DFT results

At the r²SCAN level, Cs2MgGe4 (F-43m) shows an average volume per atom of 32.2 A^3/atom.